DFT results

With PET-OMat-S (machine-learned potential), we obtain for Nb2Ru3Ag in #166 a volume of 16.1 Å³/atom.
Calculations on D022 TaPd3 in #139 with LDA yield a density of states within about 0.2 eV of the Fermi level of 0.365 states/eV per atom and a mean Fermi velocity of 5.321 10⁵ m/s.
With HSE06@PBE, we obtain for Cs2SiF6 in #225 a calculated smallest direct gap of 9.077 eV.
With SevenNet-l3i5 (machine-learned potential), we obtain for ScAl5N6 in #146 an elastic constant C44 of 100.3 GPa, a Poisson's ratio (Hill average) of 0.280, a longitudinal speed of sound in a polycrystal of 9.658 km/s, a transverse speed of sound in a polycrystal of 5.340 km/s and an elastic Debye temperature of 791.9 K.